Q: What does r2SCAN meta-GGA give for GdScMg6 in Fm-3m?
A: The site magnetic moment (max.) is 7.75 Bohr magnetons, the volume magnetization μ_0M is 0.46 T and the abs((N_↑ − N_↓)/(N_↑ + N_↓)) at E_F is 76 %.

Q: What does r2SCAN+U give for monoclinic MgCoMnF₆ in C2/m, #12?
A: The site magnetic moment (max.) is 4.25 Bohr magnetons, the volume magnetization μ_0M is 0.54 T and the E(lowest non-FM order) − E(FM) is -11 meV per magnetic atom.

Q: What does r2SCAN meta-GGA give for tetragonal Mn₆BeB₂ in I4/mcm, #140?
A: The site magnetic moment (max.) is 2.32 Bohr magnetons, the volume magnetization μ_0M is 0.00 T, the abs((N_↑ − N_↓)/(N_↑ + N_↓)) at E_F is 0.0 % and the E(lowest non-FM order) − E(FM) is -187 meV per magnetic atom.

Task: estimate the DFT (PBE) result for cubic CoZn in Pm-3m, #221.
Answer: site magnetic moment (max.) 0.68 Bohr magnetons, volume magnetization μ_0M 0.30 T, abs((N_↑ − N_↓)/(N_↑ + N_↓)) at E_F 88 % and E(lowest non-FM order) − E(FM) 12 meV per magnetic atom

Task: estimate the r2SCAN+U result for Li2Mn3SbO8 in C2/m.
Answer: site magnetic moment (max.) 3.38 Bohr magnetons, volume magnetization μ_0M 0.30 T and E(lowest non-FM order) − E(FM) -31 meV per magnetic atom

Q: What does r2SCAN meta-GGA give for double perovskite La2CoFeO6 in P21/c?
A: The site magnetic moment (max.) is 3.77 Bohr magnetons, the volume magnetization μ_0M is 0.49 T, the abs((N_↑ − N_↓)/(N_↑ + N_↓)) at E_F is 43 % and the E(lowest non-FM order) − E(FM) is 40 meV per magnetic atom.

Task: estimate the r2SCAN meta-GGA result for rhombohedral Ca₃Mn₂N₂F₄ in R-3m, #166.
Answer: site magnetic moment (max.) 3.53 Bohr magnetons, volume magnetization μ_0M 0.00 T and E(lowest non-FM order) − E(FM) -574 meV per magnetic atom

Task: estimate the r2SCAN+U result for tetragonal CsCr₂F₆ in I4₁/amd, #141.
Answer: site magnetic moment (max.) 2.84 Bohr magnetons, volume magnetization μ_0M 0.57 T, abs((N_↑ − N_↓)/(N_↑ + N_↓)) at E_F 100 % and E(lowest non-FM order) − E(FM) 4 meV per magnetic atom